formula & symmetry & system & theory & remark & result \\
\hline
NbH & Cccm & - & PET-OMAD-S (machine-learned potential) & - & volume per atom 10.2 Å^3/atom \\
KAg$_{2}$Cu$_{3}$P$_{2}$ & R$\bar{3}$m & - & PBEsol & - & lowest zone-centre optic mode frequency (negative when imaginary) 54.93 1/cm \\
TiVO4 & Pnc2 & - & r²SCAN & - & magnetic moment 0.17 μB/atom \\
CaZrN2 & R-3m & - & LC-ωPBE & - & computed band gap 6.30 eV \\
Ca2SnTe3 & P-3m1 & - & r²SCAN & - & hole conductivity effective mass (directional harmonic mean) 0.348 m_0 \\
Mg2LaS3 & P-3m1 & - & PBEsol & - & lowest zone-centre optic mode frequency (negative when imaginary) 108.0 1/cm \\
ZrWSn$_{2}$Se$_{4}$S$_{4}$ & P$\bar{1}$ & - & PBEsol & - & ΔE$_{f}$ -0.62 eV/atom \\
Zr2PbGeS6Se2 & Cm & at 1.5 GPa & r2SCAN+D3(BJ) & - & computed band gap 0.61 eV \\
LaRuBiO$_{6}$ & P312 & - & PBEsol & - & lowest zone-centre optic mode frequency (negative when imaginary) 72.20 1/cm \\
Cu$_{2}$MgGeSSe$_{3}$ & Cm & at 2 GPa & r²SCAN & - & computed lowest direct bandgap 0.739 eV \\
Sr2SnO2SeS & Cm & +1% biaxial strain in the (100) plane, other dimensions held & HSE06 & - & computed lowest direct bandgap 3.001 eV \\
Sr$_{2}$CuPdCl$_{8}$ & Fmmm & - & r²SCAN & not the ground state & maximum zone-centre phonon frequency ω$_{max}$ of the modelled cell 314.5 1/cm; energy relative to the composition-weighted average of SrCuCl$_{4}$ and SrPdCl$_{4}$ in their I4/mcm forms 0.102 meV per atom \\